Simulation summary

[DFT (LDA)] Pt2Pd8MgInGe2 in I4/mmm, tetragonal: D(E) averaged from about 0.4 eV below to about 0.4 eV above E_F = 0.619 states/eV per atom
[DFT-r2SCAN] AuSn4Sb2 (gold tin antimonide) in C2/m, monoclinic: mean atomic volume = 29.3 Å³ per atom
[DFT-PBEsol] ZrMoN2 (zirconium molybdenum nitride) in Pnma, orthorhombic, point defect B(N) (next to 3 Mo and 3 Zr), 1 out of 16: ΔE_sub = 1.53 eV
[DFT (LDA)] Nb2CN in Cmc2_1, orthorhombic, point defect B(N), 1 out of 8: D(E) averaged from about 0.4 eV below to about 0.4 eV above E_F = 0.609 states/eV per atom
[DFT-HSE06] WNi2Si3 (tungsten nickel silicide) in Pmc2_1, orthorhombic (remark: doubtful: it includes the strain energy of another functional's geometry): formation energy per atom = -0.43 eV atom⁻¹
[DFT-PBEsol] CoAuCu4Sn6 in C2/m: lowest ω_opt(Γ) (< 0 if imaginary) = 55.72 cm^-1
[DFT (LDA)] Sr6InAl in I4/mmm, (100) surface, 8.6 Å film (remark: doubtful: it includes the strain energy of another functional's geometry): surface energy γ = 0.63 J/m²
[DFT-PBEsol] Ba-Zn-Al compound BaZn2Al in R-3m, rhombohedral, (11-20) face, d_slab = 8.8 Å: electron work function = 3.34 eV
[r²SCAN+D3(BJ)] GeS2 in P4_2/nmc, tetragonal, point defect In(Ge), 1 out of 18: largest local spin magnetic moment μ_spin = 0.060 μB
[OFR2] W3Mo2Ge2Si8(110) slab in C2/m, monoclinic, d_slab = 7.8 Å: electron work function = 4.45 eV
[SCAN+rVV10] Ti2Se3 (titanium selenide) in R-3c, rhombohedral, (10-11) face, d_slab = 10.3 Å: ionization potential = 5.10 eV
[PBE0] Ga2S2Te in I4_1md, tetragonal, point defect Li(Ga), 1 out of 12: calculated largest spacing between adjacent energy levels near the Fermi level = 2.304 eV, calculated gap between the highest occupied and lowest unoccupied levels = 2.304 eV
[PBEsol+D3(BJ)] Mg3Zn4O7 (magnesium zinc oxide) in Imm2, orthorhombic, point defect N(O) (site 4 of 4), 1 out of 14: calculated largest spacing between adjacent energy levels near the Fermi level = 1.003 eV, calculated gap between the highest occupied and lowest unoccupied levels = 0.000 eV
[DFT-PBEsol] PtNi3Si4 (platinum nickel silicide) in P2_1/m, monoclinic: D(E) averaged from about 0.4 eV below to about 0.4 eV above E_F = 0.286 states/eV per atom
[DFT-r2SCAN] Zr-Sc-Pb compound Zr7ScPb8 in Cm, monoclinic: formation energy per atom = -0.23 eV atom⁻¹
[DFT-r2SCAN] Sr-Pd-Al compound Sr3Pd2Al9 in Immm, orthorhombic: formation energy per atom = -0.44 eV atom⁻¹